amorphous Ru45Si30N25, melt-quenched, atoms at rest; LDA + Kubo-Greenwood on PBEsol geometries (remark: the same calculation in r2SCAN missed its lab check on glasses; the true value may be far higher, owing to localization; its elements have begun to separate, so it may depend on the cell's size; quenched so fast that a real film may be bonded otherwise; not fully relaxed; a learned potential made the glass); residual resistivity: 296 μΩ cm
titanium disilicide (Fddd), random substitution of titanium by molybdenum, mean over directions with stationary atoms, defect-to-lattice-site ratio 11.9:100, or 36% of the titanium positions; PBEsol + Kubo-Greenwood; residual resistivity: 106 μΩ cm; residual resistivity per defect concentration: 8.9 μΩ cm per % of sites
Mo (Im-3m), randomly placed Sb atoms on Mo sites, 3.0 per 100 lattice sites, atoms at rest, averaged over directions; r²SCAN + Kubo-Greenwood on PBEsol geometries; residual resistivity: 23.8 μΩ cm; residual resistivity per defect concentration: 7.9 μΩ cm per % of sites
metallic rhodium (Fm-3m), random substitution of rhodium by copper, 5.8 defects per 100 lattice sites, static lattice, directionally averaged; r²SCAN + Kubo-Greenwood on PBEsol geometries; residual resistivity: 14.5 μΩ cm; residual resistivity per defect concentration: 2.5 μΩ cm per % of sites
wolfram (Im-3m), random substitution of tungsten by antimony, 12.0 defects per 100 lattice sites, static lattice, directionally averaged; r²SCAN + Kubo-Greenwood on PBEsol geometries (remark: spin-orbit coupling, which is left out, would probably raise it); residual resistivity: 118 μΩ cm; residual resistivity per defect concentration: 9.8 μΩ cm per % of sites
iridium (Fm-3m), random substitution of iridium by germanium, 12.0 defects per 100 lattice sites, static lattice, directionally averaged; r²SCAN + Kubo-Greenwood on PBEsol geometries; residual resistivity: 57.7 μΩ cm; residual resistivity per defect concentration: 4.8 μΩ cm per % of sites